{"compound": "AgZnSbO4", "space_group": "I-4", "method": "hybrid DFT (HSE06)", "cell volume per atom [Å³ per atom]": 17.0}
{"compound": "ZrPd3Te2Se6", "space_group": "P1", "method": "DFT-PBEsol", "cell volume per atom [Å³ per atom]": 21.7}
{"compound": "Ra-Cr-Bi compound RaCr2Bi2", "space_group": "I4/mmm, #139", "method": "TPSS", "density of electronic states g(E) within roughly 0.2 eV on either side of the Fermi level [states/eV per atom]": 0.562, "largest local spin magnetic moment μ_spin [μB]": 3.757}
{"compound": "Y2Pd5Si2 (yttrium palladium silicide)", "space_group": "P4/mmm, #123", "method": "DFT (r2SCAN)", "elastic stiffness coefficient c33 [GPa]": 212.0, "elastic stiffness coefficient c44 [GPa]": 75.83, "Poisson's ratio (Hill)": 0.314, "polycrystalline longitudinal elastic wave velocity vl [km/s]": 5.142, "transverse sound velocity vt of the polycrystalline aggregate [km/s]": 2.676, "θD from the mean sound velocity [K]": 346.4}